Compound & Space group & Case & Theory & Remark & Result \\
\hline
α-Al$_{2}$O$_{3}$ & - & N$_{\mathrm{O}}$–H$_{\mathrm{i}}$ pair, charge 0, atom: O with 4 Al at 1.84 to 2.02 Å, 2.7 Å from the defect & r2SCAN ΔSCF & such values missed their lab check & O 1s core-electron binding energy shift (ΔCEBE) relative to the pristine lattice -0.13 eV; initial-state O 1s binding-energy shift with respect to the pristine crystal -0.10 eV; final-state term of the O 1s CLS (referenced to the defect-free bulk) -0.03 eV \\
amorphous InGaZnO4 of low density (5.53 g/cm³) & - & O atom (neighbours Ga at 1.90 Å (which has 4 O), Zn at 1.96 Å (5 O), In at 2.07 Å (4 O); 2.66 Å from the defect) at an O vacancy (charge 0; the missing O was bonded to 4 In; nearest metals In at 2.0 Å, In at 2.1 Å, In at 2.5 Å, In at 2.5 Å and Ga at 3.5 Å) & r2SCAN ΔSCF & not checked against measurements; a learned potential made the glass & ΔE$_{B}$(O 1s) with respect to the pristine-film O average 0.28 eV \\
cassiterite (SnO$_{2}$) & - & Zn$_{\mathrm{Sn}}$–H$_{\mathrm{i}}$ pair, charge -1, atom: O with 2 Sn at 2.00 to 2.01 Å and 1 Zn at 2.14 Å, 2.1 Å from the defect & PBEsol ΔSCF on r2SCAN geometries & such values missed their lab check & O 1s core-electron binding energy shift (ΔCEBE) relative to the pristine lattice -1.13 eV \\
a-HfO$_{2}$/a-Al$_{2}$O$_{3}$ stack & - & O atom (bonded to 4 Hf at 2.11 to 2.53 Å; 4.5 Å from the defect's centre; 3.4 Å into the amorphous HfO2 from the interface) at an O vacancy (charge +2; 4.1 Å into the amorphous HfO2 from the interface) in a stack & r2SCAN ΔSCF on HSE06 geometries & atoms' shifts narrowly missed their lab check; one small model of the interface & O 1s core-level shift relative to the same atom in the defect-free structure 0.33 eV \\
beta-Ga2O3 & C2/m & N on O's site, charge -1, on the O site with 4 Ga at 1.87 to 2.07 Å, atom: O with 4 Ga at 1.84 to 2.15 Å, 2.7 Å from the defect & r2SCAN ΔSCF & such values missed their lab check & O 1s BE shift referenced to the same crystallographic site in the pristine host -0.69 eV; O 1s core-level binding energy shift relative to the average over O sites in the perfect crystal -0.58 eV; O 1s initial-state CLS vs. the equivalent site in defect-free bulk -0.68 eV; core-hole screening component of the oxygen 1s XPS chemical shift vs. the same crystallographic site in the defect-free crystal -0.01 eV \\
c-In$_{2}$O$_{3}$ & - & H$_{\mathrm{i}}$–O$_{\mathrm{i}}$ pair, charge -1, atom: O with 4 In at 2.03 to 2.53 Å and 1 O at 2.44 Å, 2.4 Å from the defect & PBEsol ΔSCF on r2SCAN geometries & such values missed their lab check & O 1s core-electron binding energy shift (ΔCEBE) relative to the pristine lattice -1.00 eV \\
non-crystalline In–Ga–Zn oxide with [In]:[Ga]:[Zn] = 1:2:1 & - & O atom (neighbours Ga at 1.79 Å (which has 4 O), Zn at 1.92 Å (4 O), In at 2.13 Å (5 O); 2.84 Å from the defect) at an O vacancy holding one H (charge +1; as H on metal; the missing O was bonded to 2 In and 1 Ga; nearest metals In at 2.0 Å, In at 2.1 Å, Ga at 3.0 Å, In at 3.3 Å and Zn at 3.3 Å) & r2SCAN ΔSCF & not checked against measurements; a learned potential made the glass; without the cell's charged background, about 0.2 eV higher per unit of positive charge & ΔE$_{B}$(O 1s) with respect to the pristine-film O average 0.30 eV \\
clean monoclinic HfO$_{2}$(001) surface & - & O atom (in OH; bonded to H, and to 2 Hf of the surface) of reacted acetic acid (split into C2H3O (on Hf and O) and OH (on Hf)), adsorbed at an areal density of 0.95/nm² & r2SCAN ΔSCF on r2SCAN+rVV10 geometries & not checked against measurements; the surface is metastable, as it has a lower form; other products may be lower & O 1s binding energy shift relative to O bonded to H and C in gas-phase AcOH -3.00 eV; initial-state part of the O 1s shift (relative to O bonded to H and C in gaseous AcOH) -0.86 eV; final-state (screening) part of the O 1s shift (relative to O bonded to H and C in gaseous AcOH) -2.14 eV \\
α-cristobalite SiO$_{2}$(101) with 4.9 Q³ silanols/nm² & - & O atom (in CH3Cl3MoO; bonded to C and Mo) of the adsorbed product of the step O-MoCl4* + MeOH → O-MoCl3(OMe)* + HCl (earlier: MoCl5 binds at O-H and loses Cl as HCl), adsorbed at an areal density of 0.61/nm² & HSE06 ΔSCF on r2SCAN+rVV10 geometries & not checked against measurements; the product may have lower forms & O 1s core-level shift relative to O bonded to H and C in gas-phase methanol -0.95 eV \\
aluminum-doped HfO$_{2}$/SiO$_{2}$ on (001) silicon & - & O atom (bonded to 2 Si at 1.63 to 1.64 Å with an angle of 119°; 2.4 Å into the amorphous SiO2 from the SiO2/HfO2 interface nearest the channel's lower face) in a stack & r2SCAN ΔSCF on HSE06 geometries & atoms' shifts narrowly missed their lab check; one small model of the interface & ΔE$_{B}$(O 1s) relative to the average inside the amorphous SiO$_{2}$ on the upper channel face 0.21 eV \\
Al2O3 on Ge(001) & - & O atom (bonded to 3 Al at 1.77 to 1.88 Å; 6.0 Å into the amorphous Al2O3 from the interface) in a stack & PBEsol ΔSCF on HSE06 geometries & atoms' shifts narrowly missed their lab check; one small model of the interface & O 1s core-level shift with respect to the mean binding energy in the a-Al$_{2}$O$_{3}$ interior 0.44 eV; O 1s XPS shift (initial-state part, referenced to the average peak position inside the amorphous Al$_{2}$O$_{3}$ film) 0.38 eV; final-state term of ΔE$_{B}$(O 1s) relative to the mean line inside the a-Al$_{2}$O$_{3}$ 0.06 eV \\
non-crystalline In–Ga–Zn oxide with [In]:[Ga]:[Zn] = 4:1:1 & - & O atom (neighbours Ga at 1.88 Å (which has 5 O), In at 2.03 Å (5 O), In at 2.15 Å (6 O); 2.77 Å from the defect) at interstitial H (charge -1; as H on metal; nearest metals Zn at 1.8 Å, In at 1.8 Å, In at 2.8 Å, Ga at 2.9 Å and In at 3.0 Å) & LAK ΔSCF on r2SCAN geometries & not checked against measurements; a learned potential made the glass; usually not the lowest form at this charge; without the cell's charged background, about 0.2 eV higher per unit of positive charge & ΔE$_{B}$(O 1s) with respect to the pristine-film O average -0.04 eV \\